Computed values

According to r2SCAN+rVV10, the Mössbauer signal from 121Sb nuclei in rhombohedral sodium barium silver antimonide (Na2BaAg2Sb2) (No. 166) has an antimony isomer shift referenced to InSb of 1.38 mm/s, a quadrupolar coupling constant at the Sb nucleus of 4.40 mm/s, a zz component of the Sb electric-field-gradient tensor in its principal axis system of -10.0 ×10²¹ V/m² and an EFG asymmetry parameter η at the Sb site of 0.00.
At the r²SCAN level, trigonal rubidium silver rhodium fluoride (RbAgRhF6) (No. 149) shows a calculated band gap E_g of 0.07 eV.